Simulation summary

hybrid DFT (HSE06) gives Sr2PbB3P3O15 [No. 5] a mean nearest-neighbour (NN) distance of lead for a coordination number of 10 of 2.743 Å and a mean nearest-neighbour (NN) distance of strontium for a coordination number of 10 of 2.730 Å. DFT (r2SCAN) predicts that Ru2InPb3 [No. 69] has a mean nearest-neighbour (NN) distance of lead for a coordination number of 10 of 3.099 Å.